Calculated properties

amorphous SiO_x (x = 1.75) in a supercell of composition Si₄₀O₇₀, reaction Si-Si + HCl → Si-Cl + H-Si of one molecule with one Si-Si bond, after reaction, typical Si–Si bond of 2.34 Å (attacked Si: 3 O, 1 Si, leaving Si: 3 O, 1 Si at 102°, 115°, 120° to the bond) by r2SCAN+rVV10 (remark: the glass is a bond-switching model) → q_Bader(attacked Si) 3.19 e, partial charge (Bader) on the leaving Si 3.12 e, Bader effective charge of the Cl atom originating from the molecule -0.75 e, Bader charge of the transferred hydrogen -0.68 e
carbon-bridged OSG (SiCOH) with bridging CH₂:O = 1:3 (model Si₃₂C₁₆O₄₈H₃₂), reaction Si-C + CH3OH → Si-OCH3 + H-C of one molecule with one Si-C bond, bond length 1.86 Å, one bond selected for a low transition-state energy, attacked Si (CN: 3 O, 1 C), leaving C (CN: 2 H, 2 Si) at 108°, 111° and 114° to the Si–C bond, before the molecule comes in by r2SCAN+rVV10 (remark: the glass is a bond-switching model) → q_Bader(attacked Si) 3.15 e, partial charge (Bader) on the leaving C -1.45 e
HfSiO₄ in non-crystalline form, reaction Si-O + NH3 → Si-NH2 + H-O of one molecule with one Si-O bond, at one typical 1.62 Å bond of the attacked SiO4 unit, leaving O shared by 2 Si with a bond angle of 133°, transition-state values by r2SCAN+rVV10 (remark: a learned potential made the glass; other bonds change too; a higher saddle may lie on the way; the search may have missed a lower form) → q_Bader(attacked Si) 3.22 e, partial charge (Bader) on the leaving O -1.48 e, Bader effective charge of the N atom originating from the molecule -1.57 e, Bader charge of the transferred hydrogen 0.61 e